When a 2D slab of monoclinic ordered SnS₁.₅Se₀.₅ in C2/m (layer count 2) is calculated with PBEsol+D3(BJ), the conduction band minimum below the vacuum level is 5.20 eV. When tetragonal CaClPSr (110) in P4/mmm (6.1 Å thick) is calculated with PBEsol+D3(BJ), the conduction band minimum below the vacuum level is 2.49 eV. When the (110) surface of KF in Fm-3m (3.8 Å film) is calculated with GGA-PBEsol, the conduction band minimum below the vacuum level is 0.91 eV. When a 2D slab of monoclinic ordered In₀.₅Ga₀.₅Se₀.₇₅Te₀.₂₅ in Pm (1 layer thick) is calculated with r2SCAN+rVV10 (remark: doubtful), the conduction band minimum below the vacuum level is 4.05 eV. We ran PBE+D3(BJ) on a 2D slab of trigonal ordered GaSe₀.₅S₀.₅ in P3̄m1 (layer count 2) and found that its conduction band minimum below the vacuum level is 4.04 eV. We ran HSE06@PBE on the (100) surface of HgTeWO6 in P-421m (8.0 Å film) and found that its conduction band minimum below the vacuum level is 4.85 eV. We ran PBE+D3(BJ) on thortveitite-type As₂Mg₂O₇ (110) (10.3 Å thick) (remark: doubtful: the cells may differ in a second way, such as a distortion that only some of them made, so their differences needn't come from the stated change) and found that its conduction band minimum below the vacuum level is 4.66 eV. Measurements on S2Sn (P-3m1) find an electron affinity of 4.2 eV. We ran r2SCAN+rVV10 on a 2D slab of 4H-S₂Sn (layer count 2) and found that its conduction band minimum below the vacuum level is 5.28 eV. When chalcopyrite AgGaS₂ (110) (6.0 Å thick) is calculated with PBE0@PBE, the conduction band minimum below the vacuum level is 3.38 eV. We ran GGA-PBEsol on a P substitutional in a sheet of C (site fraction 1/32) and found that its conduction band minimum below the vacuum level is 4.30 eV. Experiment gives the (110) surface of GaSb (F-43m) an electron affinity of 4.06 eV (single crystal, (110) face, photoelectric threshold minus gap). We ran LAK on zinc-blende GaSb (110) (10.8 Å thick) and found that its conduction band minimum below the vacuum level is 3.86 eV. When BeO (P63mc) is measured, the electron affinity is 1.5 eV. When β-BeO (110) (8.2 Å thick) is calculated with HSEsol (remark: doubtful: the cell's symmetry or starting geometry may have kept it from a lower structure), the conduction band minimum below the vacuum level is 2.90 eV.